With LAK on r2SCAN geometries, we obtain for a Ga atom (bonded to 4 O at 1.83 to 1.91 Å) in amorphous indium gallium zinc oxide with an atomic ratio of In:Ga:Zn = 2:3:1 (sample 1, generated by quenching, no defect introduced) (remark: such values missed their lab check; a learned potential made the glass) a ⁷¹Ga NMR quadrupolar coupling parameter C_Q of 20.8 MHz.

With binary-encounter-Bethe (BEB) theory on Hartree-Fock orbitals with an ωB97M-V threshold, we obtain for gaseous In(dmae) (name: (2-dimethylaminoethoxo)indium) (remark: not checked against measurements) an electron collisional ionisation rate coefficient in a Maxwellian plasma with kT_e = 2 eV of 7.8e-16 m³/s, an electron collisional ionisation rate coefficient in a Maxwellian plasma with kT_e = 3 eV of 4.7e-15 m³/s, an electron collisional ionisation rate coefficient in a Maxwellian plasma with kT_e = 5 eV of 2.5e-14 m³/s and an electron collisional ionisation rate coefficient in a Maxwellian plasma with kT_e = 10 eV of 1.2e-13 m³/s.

Calculations on the Au$_\text{Si}$-N$_\text{Si}$ complex in diamond cubic elemental silicon (No. 227) (charge 0, spin 1, about C3v symmetry, nucleus: Si with 4 Si at 2.34 to 2.36 Å, 3.84 Å from the atom with the most spin, mean of 6 alike) with PBEsol on HSE06 geometries (remark: the ground state is unsure; the isotropic part lacks core polarization) yield an isotropic hyperfine constant a(²⁹Si) of -8.11 MHz and an axial spin-dipolar term b of the ²⁹Si A-tensor (A∥ = a$_{iso}$ + 2b) of -2.02 MHz.

With RPBE//rev-vdW-DF2, we obtain for the formation of CHNH* and H* from adsorbed CHNH$_2$ on (010)-oriented ScSi with Sc/Si surface termination (Miller indices for c < a < b) an E$_{TS}$ − E$_{IS}$, with the adsorbed reactant as initial state of 0.84 eV.

Calculations on parallel-stacked bilayer BN sliding from the Ab Bc to the Ab Ca configuration (out-of-plane pressure of 0.5 GPa, stacking labeled bottom to top, anions in uppercase) with optB86b-vdW (remark: the same calculation in r2SCAN+rVV10 missed its lab check; sensitive to the choice of valence shells) yield a shear domain wall thickness in the FK model of 6.31 nm.

With HISS, we obtain for the Ag$_\text{Si}$ defect in 4H-carborundum (No. 186) (Si(h) site, total magnetization 2 μ_B (q = -1) and 1 μ_B (q = -2)) (remark: the spin is unsure; such values missed their lab check) a free-to-bound emission linewidth at 0 K (electron capture in charge state -1) of 0.35 eV and a full width at half maximum of the emission band at 0 K for hole capture at charge -2 of 0.34 eV.

Calculations on rock salt GaN with Sc on 33.3% of the cation sites (stress-free, one quasi-random Ga32Sc16N48 cell) with DFT-r2SCAN (remark: the same calculation in r2SCAN+rVV10 missed its lab check) yield an energy referenced to the wurtzite polymorph of 382.1 meV per formula unit.

With PBEsol on HSE06 geometries, we obtain for the Mg$_\text{Si}$-O$_\text{N}$ complex in beta-trisilicon tetranitride (charge 0, spin 1/2, on the N site with 3 Si at a mean 1.74 Å, about C1 symmetry, nucleus: N with 2 Si at 1.74 Å and 1 Mg at 2.00 Å, with the most spin) an isotropic part of the nitrogen-14 hyperfine tensor of 13.4 MHz, a ¹⁴N anisotropic hyperfine constant b (A∥ = a + 2b) of 25.9 MHz, a ¹⁴N NQCC of 3.20 MHz and a spin density integrated over the atom's Voronoi cell of 0.537 electrons.

Calculations on the model's 2 Ge atoms bonded to two Ge, one H and one Si in the Si0.25Ge0.75 in a stack of SiO$_2$ on the (001) surface of relaxed Si$_{0.25}$Ge$_{0.75}$ with PBEsol on HSE06 geometries (remark: atoms' shifts narrowly missed their lab check; one small model of the interface; the alloy is an ordered stand-in) yield an average initial-state germanium 2p core-level binding energy shift with respect to the mean line position within the Si$_{0.25}$Ge$_{0.75}$ of -0.09 eV, a minimum initial-state Ge 2p core-level shift relative to the mean line inside the Si$_{0.25}$Ge$_{0.75}$ of -0.09 eV and a max. initial-state Ge 2p CLS (vs. Si$_{0.25}$Ge$_{0.75}$-interior average) of -0.08 eV.

With PBE0-D3(BJ)//ωB97X-D3(BJ), we obtain for the gas-phase dissociation Rh(PF3)4 → Rh(PF3)3 + PF3 (remark: not checked against measurements) a BDE(0 K) of 1.38 eV.

With rev-vdW-DF2, we obtain for an ordered monolayer of the thiol C12H26S (R-SH → RS* + ½ H2, R = dodecyl) on clean Rh(111) (4.02 molecules per square nanometre, with 1 in the computational cell) (remark: not checked against measurements) a per-molecule reaction energy ΔE$_r$ (from the uncoated surface and gaseous reactant, ΔE$_r$ < 0 favorable) of -2.96 eV, a grafting energy per unit area from the vapour onto the ungrafted surface (negative = favourable) of -11.9 eV/nm² and a work function of the unfunctionalized surface of 5.47 eV.

Calculations on an adsorbate layer of SiF on CoSi$_2$(111) with Si termination (in-plane cell area 1.12 nm²) with rev-vdW-DF2 yield a Φ(θ = 11.7 nm⁻²) of 6.40 eV and a mean Bader charge per adsorbate at 11.7 per nm² of 0.06 e.

Calculations on the gas-phase dissociation InMe3(SMe2)⁺ → InMe3⁺ + Me2S with ωB97M-V//ωB97X-D3(BJ) (remark: not checked against measurements) yield a reaction energy for dissociation at 0 K of 1.17 eV.

With transition-state theory on optB88-vdW//r2SCAN+rVV10, we obtain for the reaction [C3H7O]* + MoO2Cl2 → Cl* + [C3H7O]MoO2Cl at a full inhibitor layer of isopropanol (bound by iPrOH + OH* → C3H7O* + H2O; 3.6 per nm²) on amorphous Al2O3 with 7.2 OH per nm² (1.11 nm² cell, gas at 10 Pa) (remark: not checked against measurements; from a constrained structure, not a true saddle; one patch of a glass that a learned potential made; the constraint may raise the top; the slab has a lower form; the true top may be higher; with estimated vibrations) a log10 of the net rate per site in s⁻¹ at 250 °C, ignoring competing reactions of -2.0, a log10 of the net rate per site in s⁻¹ at 400 °C, ignoring competing reactions of -1.9 and a log10 of the net rate per site in s⁻¹ at 550 °C, ignoring competing reactions of -1.7.

Calculations on the S$_\text{As}$ defect in B3 aluminium arsenide (1×10²⁰ cm⁻³ of defects in the +1 charge state, neglecting phonon-carrier scattering) with HSE06 (partly with r2SCAN force constants) + T-matrix and Boltzmann transport (remark: the same calculation in r2SCAN missed its lab check on dopants that give free carriers; the defect's scattering is probably a little low) yield a lattice thermal conductivity κ$_L$ at 300 K including only the force-constant perturbation of the defect of 82.3 W/(m·K).

Calculations on the surface reaction [Al(N(CH$_3$)$_2$)I]_ad → [Al(N(CH$_3$)$_2$)]_ad + I_ad on γ-TiAl(110) terminated by Al with harmonic transition-state theory on RPBE//rev-vdW-DF2 (remark: the saddle has no imaginary mode on a rigid slab) yield a decadic logarithm of the forward rate coefficient in s⁻¹ at 200 °C of 3.9, a decadic logarithm of the forward rate coefficient in s⁻¹ at 300 °C of 5.4, a decadic logarithm of the forward rate coefficient in s⁻¹ at 400 °C of 6.5 and a base-10 logarithm of the per-site reverse rate constant in s⁻¹ at 300 °C and unit coverages of 11.5.

Calculations on F in an interstitial site at the coherent twin boundary with (111) twin plane in Al (aluminium) (No. 225) (relative to the most stable bulk site) with PBEsol on rescaled r2SCAN geometries (VASP) (remark: not checked against measurements) yield an E$_{seg}$ (1.7 Å from the fault midplane, coordinated by 4 Al) of -0.027 eV.

With LAK on r2SCAN geometries, we obtain for an O atom (bonded to 2 Ga and 1 Zn; 3.32 Å from the defect) at an O vacancy (charge 0; the missing O was bonded to 1 In and 2 Zn; nearest metals Zn at 1.6 Å, Zn at 1.7 Å, In at 1.9 Å, Zn at 3.0 Å and Zn at 3.0 Å) in amorphous indium gallium zinc oxide with an atomic ratio of In:Ga:Zn = 1:3:6 (remark: such values missed their lab check; a learned potential made the glass) a ¹⁷O quadrupolar coupling constant C_Q of 4.84 MHz.

Calculations on Mo(NH)(CO)₂* dissociation to Mo(CO)₂* + NH* on β-Mo₂N(001) (Mo/N termination) with optB88-vdW//rev-vdW-DF2 (remark: the same calculation in rev-vdW-DF2 missed its lab check) yield an E$_{TS}$ − E$_{IS}$, with the adsorbed reactant as initial state of 0.70 eV.

With HSE06 on r2SCAN geometries, we obtain for an O atom (bonded to 3 In and 1 Zn at 1.95 to 2.28 Å) in amorphous In-Zn-O with In:Zn = 1:1 (sample 1, generated by quenching, no defect introduced) (remark: such values missed their lab check; a learned potential made the glass) a ¹⁷O quadrupolar coupling constant C_Q of 2.23 MHz.

With HSE06 on r2SCAN+rVV10 geometries, we obtain for Be and Sn co-doped wurtzite GaN (16.7% and 16.7% of cation sites, respectively) (fully relaxed Ga$_{32}$Be$_8$Sn$_8$N$_{48}$ supercell, one special quasi-random structure) (remark: this method missed its lab check) a calculated band gap (counting any defect levels) of 2.30 eV.

With optB88-vdW//rev-vdW-DF2, we obtain for CH3N(C)CH2CNCH adsorbed on Co(0001) (remark: the same calculation in rev-vdW-DF2 missed its lab check) a formation energy relative to CH$_4$(g), NH$_3$(g) and H$_2$(g) of 6.46 eV.

Calculations on a two-atom system of uncharged Si and Sb in free space (lowest state found, repulsive part of V(R), classical collision of moving Sb with stationary Si, lab-frame projectile energy) with scalar-relativistic r2SCAN (remark: not checked against measurements; the basis may hold a barely bound electron too tightly) yield a nuclear contribution to the stopping cross section at 16006 eV of 2880 eV Å².

Calculations on a C atom (in C5HF6O2; bonded to O and 2 C; one of 2 alike) of reacted hexafluoroacetylacetone (enol) (split into C5HF6O2 (on Hf) and H (on O)) on clean monoclinic HfO$_2$(-111) surface (adsorbed at a surface density of 0.76 × 10¹⁴ per cm²) with r2SCAN+rVV10 (remark: other products may be lower) yield a C-O bond distance of 1.24 Å, a min. C-C bond distance of 1.41 Å, a max. C-C bond distance of 1.55 Å and a height h above the top non-H atom of the adsorbate-free slab of 2.0 Å.